{"formula": "zinc-blende SiGe", "sg": "F-43m", "xc": "r²SCAN", "C44 [GPa]": 78.05, "VRH Poisson's ratio": 0.198, "calculated Vickers hardness (empirical relation) [GPa]": 9.708, "vL (polycrystal) [km/s]": 6.591, "transverse wave speed cT in a polycrystalline solid [km/s]": 4.047, "Debye temperature from elastic constants [K]": 479.7}
{"formula": "SnPb2SiGe4", "sg": "Amm2", "case": "+1.5% biaxial strain in the (010) plane", "xc": "r²SCAN", "remark": "doubtful: the average over energy may be far from the value at the Fermi level itself, and can even change the other way", "density of electronic states g(E) within roughly 0.2 eV on either side of the Fermi level [states/eV per atom]": 0.085}
{"formula": "Si5Ge7", "sg": "P3", "xc": "GFN1-xTB (tight binding)", "bulk modulus B [GPa]": 75}
{"formula": "WC-type vanadium mononitride", "case": "+1% axial strain in the [1-100] direction", "xc": "PBEsol", "mean transverse strain ε_trans [%]": -0.194}
{"formula": "HfMo3N4", "sg": "P-3m1", "xc": "PBE", "density of electronic states g(E) within roughly 0.2 eV on either side of the Fermi level [states/eV per atom]": 0.379}
{"formula": "AgP2SbSe6", "sg": "C2", "xc": "PBE+D3(BJ)", "remark": "doubtful", "mh* (harmonic average over directions) [m₀]": 0.775}
{"formula": "HfZrS4", "sg": "Pmmn", "xc": "PBE", "electron effective mass m* [m₀]": 0.53}
{"formula": "HfGe2SiO8", "sg": "Cmmm", "case": "+3.6% uniaxial strain along [010], other dimensions held", "xc": "PBEsol", "remark": "doubtful", "strain energy [meV/atom]": 17.33}